Simulation summary

bare TiN(100), reaction [C6H5N]H* + MoO2(acac)2 → [C6H5N]MoO2(acac)* + Hacac (MoO2(acac)2 = bis(acetylacetonato)dioxomolybdenum) at a full inhibitor layer of aniline (bound by aniline → C6H6N* + ½ H2; 4.5 per nm²), less one molecule per cell,, 1.78 nm² cell, gas at 10 Pa
functional: transition-state theory on rev-vdW-DF2//r2SCAN+rVV10
remark: not checked against measurements; from a constrained structure, not a true saddle; its electronic state is in doubt; the top may be a constrained point on the way into the layer; with estimated vibrations
log10 of the net rate per site in s⁻¹ at 150 °C, ignoring competing reactions: -2.4
log10 of the net rate per site in s⁻¹ at 250 °C, ignoring competing reactions: -2.5
log10 of the net rate per site in s⁻¹ at 350 °C, ignoring competing reactions: -2.7

amorphous HfO2 with 6.7 OH per nm², reaction O-H* + Hf(NMe2)4 → O-Hf(NMe2)3* + HNMe2 (Hf(NMe2)4 = tetrakis(dimethylamido)hafnium) at a full inhibitor layer of bis(dimethylamino)dimethylsilane (bound by SiMe2(NMe2)2 + H* → SiC4H12N* + C2H7N; 1.7 per nm²), 1.19 nm² cell, gas at 10 Pa
functional: transition-state theory on rev-vdW-DF2//r2SCAN+rVV10
remark: not checked against measurements; from a constrained structure, not a true saddle; includes a rearrangement of the surface; one patch of a glass that a learned potential made; the top may be a constrained point on the way into the layer; with estimated vibrations
log10 of the net rate per site in s⁻¹ at 150 °C, ignoring competing reactions: -13.5
log10 of the net rate per site in s⁻¹ at 250 °C, ignoring competing reactions: -12.3
log10 of the net rate per site in s⁻¹ at 350 °C, ignoring competing reactions: -11.4

a-SiO₂ in the dried state (surface concentration of free OH: 1.4/nm²) with Si sites that are strained and exposed, reaction O-[C3H9Si]* + HfCl4 → O-HfCl3* + [C3H9Si]Cl at a full inhibitor layer of (dimethylamino)trimethylsilane (bound by SiMe3(NMe2) → SiC3H9* + C2H6N*; 0.7 per nm²), 10 Pa gas pressure, 1.45 nm² cell
functional: transition-state theory on HSE06-D3(BJ)//r2SCAN+rVV10
remark: not checked against measurements; one patch of a glass that a learned potential made; the slab has a lower form; with estimated vibrations
log10 of the net rate per site in s⁻¹ at 150 °C, ignoring competing reactions: -16.0
log10 of the net rate per site in s⁻¹ at 250 °C, ignoring competing reactions: -13.2
log10 of the net rate per site in s⁻¹ at 350 °C, ignoring competing reactions: -11.2